compound, space group, case, functional, theoretical band gap [eV]
GeSc2STe3, R3m, +0.5% biaxial strain in the (0001) plane, OFR2, 0.00
CaScAg2Pb2, P-3m1, on the lattice of CaScCu2Pb2, HSE06, 0.00